| formula | symmetry | method | result |
|---|---|---|---|
| CsCuF$_{6}$Sr | Imma | r2SCAN | hole mass (along c) 11 m_e; hole mass (along b) 17 m_e; hole mass (along a) 38 m_e |
| MnCoPtZn | F-43m | r2SCAN | volume 13.5 Å³ per atom |
| AlCoMg$_{14}$O$_{16}$ | Pmmm | r²SCAN+U | electron mass (along a) 0.37 m_e; electron mass (along b) 0.38 m_e; electron mass (along c) 0.38 m_e |
| Au$_{2}$Mg$_{2}$Pd | C2/m | r2SCAN | field gradient Vzz (Mg) 0.78 ×10²¹ V/m²; field gradient's asymmetry (Mg) 0.06; quadrupole coupling size (Mg) 3.73 MHz; highest NQR line (Mg) 1.12 MHz; field gradient Vzz (Pd) -6.22 ×10²¹ V/m²; field gradient's asymmetry (Pd) 0.07 |
| Ca3Pd5Ga2 | P4/mbm | r2SCAN | field gradient Vzz (Ga) -3.64 ×10²¹ V/m²; field gradient's asymmetry (Ga) 0.60; quadrupole coupling size (Ga) 15.1 MHz; highest NQR line (Ga) 7.97 MHz |
| YScCr2O8 | F222 | HSE06 | theoretical band gap 1.77 eV |
| CeKSe$_{4}$Si | P2$_{1}$ | r²SCAN+rVV10 | mean Bader charge (K) 0.84 e; mean Bader charge (Ce) 1.83 e; mean Bader charge (Si) 2.25 e; mean Bader charge (Se) -1.23 e |
| IrRhScZn | F$\bar{4}$3m | r2SCAN | wavelength (dip in reflectance) 430 nm; reflectance (dip in reflectance) 37 % |
| CuInMgRh | Pmmm | r2SCAN | quadrupole coupling size (In) 184 MHz; highest NQR line (In) 30.7 MHz |
| AlPrPt | Pnma | r2SCAN | electrons per atom (filled shells, Pr 5d) 2.2; band centre from the Fermi level (filled shells, Pr 5d) -2.67 eV; electrons per atom (filled shells, Pt 5d) 9.0; band centre from the Fermi level (filled shells, Pt 5d) -3.78 eV; electrons per atom (filled shells, Al 3p) 2.1; band centre from the Fermi level (filled shells, Al 3p) -2.88 eV |
| CoGe$_{2}$LaRu | I$\bar{4}$m2 | r2SCAN | field gradient Vzz (Ge) 8.10 ×10²¹ V/m²; field gradient's asymmetry (Ge) 0.63; quadrupole coupling size (Ge) 38.4 MHz; highest NQR line (Ge) 6.18 MHz |
| B$_{4}$PdY | I4/mmm | r2SCAN | reflectance (450 nm) 37 %; reflectance (550 nm) 46 %; reflectance (633 nm) 52 %; reflectance (650 nm) 52 % |